[r²SCAN] amorphous InGaZnO4, Ga atom (bonded to 4 O; 3.08 Å from the defect) at an O vacancy holding one H (charge -1; as H on metal; the missing O was bonded to 2 Ga and 1 Zn; nearest metals Ga at 1.9 Å, Zn at 2.1 Å, Ga at 2.7 Å, Ga at 3.1 Å and Zn at 3.4 Å) (remark: not checked against measurements; a learned potential made the glass; it may ionize in a larger cell; metals trap two of the electrons, and in HSE06 such forms are almost never as stable as charge +1; without the cell's charged background, about 0.2 eV higher per unit of positive charge; with the core hole its sign may differ): initial-state Ga 1s core-level binding energy shift relative to the Ga average in the defect-free film = 0.03 eV, Ga 1s binding energy shift without final-state effects, relative to the same atom in the absence of the defect = 0.05 eV